{"compound": "Pn-3m Cu2O(110) on I-42d CuInSe2(110)", "method": "r2SCAN+rVV10 with HSE06 band edges", "valence band offset ΔEv (positive if lower in CuInSe2) [eV]": -0.255, "conduction band offset ΔEc (positive if lower in CuInSe2) [eV]": 0.955}
{"compound": "Im-3m Ir3Ge7(110) on F-43m CdS(110)", "method": "r2SCAN+rVV10", "smallest cross-interface atomic separation [Å]": 2.39, "interface dipole potential [eV]": 0.0924}
{"compound": "P63/mmc Mg(0001) on a P6/mmm HfB2(0001) substrate", "method": "r2SCAN+rVV10", "ideal work of separation (W_sep) [J/m2]": 4.22, "smallest cross-interface atomic separation [Å]": 2.49, "work function of Mg minus that of HfB2 [eV]": -2.36}
{"compound": "Fm-3m ThO2(110) on F-43m ZnS(110)", "method": "r2SCAN+rVV10", "ideal work of separation (W_sep) [J/m2]": 1.30, "smallest cross-interface atomic separation [Å]": 1.99, "interface dipole potential [eV]": -3.08}
{"compound": "F-43m ZnTe(110) on C2/m SrBi2O4(100), fit 2", "method": "r2SCAN+rVV10 with HSE06 band edges", "valence band offset ΔEv (positive if lower in SrBi2O4) [eV]": 1.25, "conduction band offset ΔEc (positive if lower in SrBi2O4) [eV]": -0.249}
{"compound": "Fm-3m Al(100) on a Cmcm InBr(010) substrate, fit 2", "method": "r2SCAN+rVV10 with HSE06 band edges", "remark": "this method failed a lab check: a barrier's change between two metals on one substrate", "ΦBn [eV]": 0.861, "ΦBp [eV]": 0.445}
{"compound": "Fm-3m Pd(100) on P4/nmm LaSF(101), fit 3", "method": "r2SCAN+rVV10", "smallest cross-interface atomic separation [Å]": 2.36, "interface dipole potential [eV]": 0.513}
{"compound": "Fm-3m Pt(110) on Cmce BaSiN2(010)", "method": "r2SCAN+rVV10", "smallest cross-interface atomic separation [Å]": 3.25, "interface dipole potential [eV]": 3.57}
{"compound": "P63/mmc V2AlC(10-10) on a C2/m CuAl(11-2) substrate", "method": "r2SCAN+rVV10", "ideal work of separation (W_sep) [J/m2]": 2.65, "smallest cross-interface atomic separation [Å]": 2.06, "work function of V2AlC minus that of CuAl [eV]": 0.125}
{"compound": "intermetallic AcCu2Al5", "space_group": "#71", "method": "r²SCAN", "energy released on reaction with solid magnesium [eV per Mg atom]": 0.00, "first-step mass gain due to Mg uptake [%]": 0.0}
{"compound": "Si1−xGex (x = 0.5)/Si1−xGex (x = 0.3125) heterojunction, strained to Si0.5Ge0.5 (001)", "method": "HSE06+SOC", "conduction band offset ΔEc (positive if lower in Si0.5Ge0.5) [eV]": -0.187, "valence band offset ΔEv (positive if lower in Si0.6875Ge0.3125) [eV]": 0.111, "calculated band gap Eg of Si0.5Ge0.5 [eV]": 0.968, "calculated band gap Eg of Si0.6875Ge0.3125 [eV]": 0.893}
{"compound": "P63/mmc Mg(0001) on a P42/mnm MgF2(101) substrate", "method": "r2SCAN+rVV10", "remark": "this method failed a lab check: work of separation", "ideal work of separation (W_sep) [J/m2]": 0.522}
{"compound": "P4/mmm CoPt(100) on a R-3 SbI3(01-12) substrate", "method": "r2SCAN+rVV10", "remark": "this method failed a lab check: work of separation", "ideal work of separation (W_sep) [J/m2]": 1.62}
{"compound": "Im-3m Li(110) on a R-3m PtCoO2(0001) substrate, fit 3", "method": "r2SCAN+rVV10", "ideal work of separation (W_sep) [J/m2]": 5.13, "smallest cross-interface atomic separation [Å]": 1.91, "work function of Li minus that of PtCoO2 [eV]": -4.58}
{"compound": "R-3m NaErS2(10-14) on I-42d CuGaS2(110)", "method": "r2SCAN+rVV10 with HSE06 band edges", "remark": "4f levels left out", "valence band offset ΔEv (positive if lower in CuGaS2) [eV]": -1.36, "conduction band offset ΔEc (positive if lower in CuGaS2) [eV]": -0.401}
{"compound": "2D heterostructure SnS2/GeH", "method": "r2SCAN+rVV10 with HSE06 band edges", "remark": "unreliable, as it has next to no gap", "conduction band offset ΔEc (positive if lower in GeH) [eV]": -1.78}